Within harmonic transition-state theory on RPBE//rev-vdW-DF2, the reaction Cu(Me-amd)* → Cu* + Me-amd* on Al-terminated θ-CuAl2(001) precovered with 6.2 C2H5 per nm² (1.46 nm² cell, Me-amd: N,N'-dimethylacetamidinate) (remark: the surface itself rearranges; the layer rearranges into a higher form than its reference, and a lower one may exist; the layer has a lower arrangement that the search missed; the barrier may be far too high, as the path may not begin at the reactant's lowest pose; the saddle has no imaginary mode on a rigid slab; may be too fast, as any rise to the separated fragments isn't counted; the reactant is unbound in this method, so this means little) is found to have a log10 of the forward rate constant in s⁻¹ (200 °C) of 6.3, a log10 of the forward rate constant in s⁻¹ (300 °C) of 7.2 and a log10 of the forward rate constant in s⁻¹ (400 °C) of 7.8.
Within harmonic transition-state theory on optB88-vdW//rev-vdW-DF2, the reaction IrO(MeCp)* → Ir(MeCp)* + O* on Ir(211) (remark: the same calculation in rev-vdW-DF2 missed its lab check on barriers; an adsorbate's ring lies on the surface, and has nearly left its metal) is found to have a log10 of the forward rate constant in s⁻¹ (200 °C) of 9.2, a log10 of the forward rate constant in s⁻¹ (300 °C) of 9.9 and a log10 of the forward rate constant in s⁻¹ (400 °C) of 10.3.
the reaction cyclo[C(CH3)(O)CHCCHCH]* → cyclo[C(CH3)(O)CHCCCH]* + H* on Rh(100) was studied in harmonic transition-state theory on rev-vdW-DF2 (remark: this method missed its lab check on barriers), where its log10 of the forward rate constant in s⁻¹ (200 °C) equals 8.2, its log10 of the forward rate constant in s⁻¹ (300 °C) equals 9.1, its log10 of the forward rate constant in s⁻¹ (400 °C) equals 9.8 and its log10 of the backward rate constant in s⁻¹ (300 °C, per site at unit coverages) equals 8.9.
the reaction Ru(CO)5* → Ru(CO)4* + CO* on Ru(0001) precovered with 10.1 O per nm² (1.59 nm² cell) was studied in harmonic transition-state theory on optB88-vdW//rev-vdW-DF2 (remark: the same calculation in rev-vdW-DF2 missed its lab check on clean surfaces' barriers; an adsorbed state may be short-lived; may be too fast, as any rise to the separated fragments isn't counted), where its log10 of the forward rate constant in s⁻¹ (200 °C) equals 12.6, its log10 of the forward rate constant in s⁻¹ (300 °C) equals 12.6 and its log10 of the forward rate constant in s⁻¹ (400 °C) equals 12.6.
the reaction Ni(NO)* → Ni* + NO* on Ni/Si-terminated NiSi(010) (axes b < a < c) was studied in harmonic transition-state theory on optB88-vdW//rev-vdW-DF2 (remark: the same calculation in rev-vdW-DF2 missed its lab check on barriers), where its log10 of the forward rate constant in s⁻¹ (200 °C) equals 8.1, its log10 of the forward rate constant in s⁻¹ (300 °C) equals 8.9, its log10 of the forward rate constant in s⁻¹ (400 °C) equals 9.5 and its log10 of the backward rate constant in s⁻¹ (300 °C, per site at unit coverages) equals 4.5.
Within harmonic transition-state theory on RPBE//rev-vdW-DF2, the reaction Mo(CH2CHCH2)Cp(CO)2* + O* → Mo(cyclo[CCHCHCHCH])(CH2CHCH2)(CO)2* + OH* on Mo(110) precovered with 9.1 O per nm² (lateral cell area: 1.75 nm²) (remark: may be too fast, as any rise to the separated fragments isn't counted) is found to have a log10 of the forward rate constant in s⁻¹ (200 °C, per site at unit coverages) of -12.0, a log10 of the forward rate constant in s⁻¹ (300 °C, per site at unit coverages) of -7.9 and a log10 of the forward rate constant in s⁻¹ (400 °C, per site at unit coverages) of -5.0.
Within harmonic transition-state theory on optB88-vdW//rev-vdW-DF2, the dissociation of CoH(PF3)4* into Co(PF3)4* and H* on the Si-terminated CoSi2(111) surface precovered with 6.1 Si atoms/nm² (lateral cell area: 1.49 nm²) (remark: the same calculation in rev-vdW-DF2 missed its lab check on clean surfaces' barriers; the barrier may be too low, as DFT didn't follow the whole path) is found to have a log10 of the forward rate constant in s⁻¹ (200 °C) of 9.1, a log10 of the forward rate constant in s⁻¹ (300 °C) of 9.7, a log10 of the forward rate constant in s⁻¹ (400 °C) of 10.1 and a log10 of the reaction probability per collision from the gas (300 °C) of -0.5.
Within harmonic transition-state theory on optB88-vdW//rev-vdW-DF2, the reaction TiCpCl3* → Ti(cyclo[CCHCHCHCH])Cl3* + H* on Al-terminated Al3Ti(110) precovered with 17.1 H per nm² (lateral cell area: 1.4 nm²) (remark: the same calculation in rev-vdW-DF2 missed its lab check on clean surfaces' barriers; the layer rearranges into a higher form than its reference, and a lower one may exist; the surface itself rearranges; the search may have missed a lower arrangement of the layer; may be too fast, as any rise to the separated fragments isn't counted) is found to have a log10 of the forward rate constant in s⁻¹ (200 °C) of 1.9, a log10 of the forward rate constant in s⁻¹ (300 °C) of 3.9 and a log10 of the forward rate constant in s⁻¹ (400 °C) of 5.3.